## SbP3O9 (Cc, no. 9)
r2SCAN results
highest polar longitudinal frequency: 1328 cm-1

## CsCd(NO2)3 (R3, no. 146)
r2SCAN results
highest polar longitudinal frequency: 1400 cm-1

## InGa3Se4 (P63mc)
r²SCAN and r²SCAN+rVV10 results
highest polar longitudinal frequency: 303 cm-1

## Sm2SnS5 (Pbam, no. 55)
r2SCAN results
highest polar longitudinal frequency: 343 cm-1

## HgZnTe2 (Pmn21, no. 31)
r²SCAN and r²SCAN+rVV10 results
highest polar longitudinal frequency: 193 cm-1

## MnSb2F8 (C2/m, no. 12)
r²SCAN+U+rVV10 and HSE06 results
highest polar longitudinal frequency: 596 cm-1

## C6H10N4O8S2Zn (P-1, no. 2)
r²SCAN and r²SCAN+rVV10 results
highest polar longitudinal frequency: 3638 cm-1

## pyrite-type MgO2
r2SCAN results
highest polar longitudinal frequency: 599 cm-1

## BiGeSbO6 (P312, no. 149)
r2SCAN results
highest polar longitudinal frequency: 709 cm-1

## La2ScTiS6 (P21/c, no. 14)
r²SCAN and HSE06 results
highest polar longitudinal frequency: 407 cm-1

## NaDyNiWO6 (P21, no. 4)
r²SCAN+U and HSE06 results
highest polar longitudinal frequency: 892 cm-1

## AlAsS4 (I222, no. 23)
r²SCAN and r²SCAN+rVV10 results
highest polar longitudinal frequency: 528 cm-1